CoPt3 (#221), point defect Ta_{Co}, 1 out of 8 by PBEsol → density of states within about 0.4 eV of the Fermi energy 1.306 states/eV per atom, spin polarisation near the Fermi level -42.80 %, largest single-site spin moment (m_max) 2.004 μ_B